Crystal	Space group	System	Method	Computed minimum direct band gap [eV]
AgLi₂LaP₂	P3̄m1	-3% strain applied along the [0001] axis	evGW0@r2SCAN	0.725